Computed values

Formula & Symmetry & Case & Functional & Remark & Midgap formation energy [eV] \\
\hline
MgO6PdPt2 & No. 65 & point defect H_i, in equilibrium with the host's decomposition products & r²SCAN with HSE06 band edges & further charges may be stable & 1.55 \\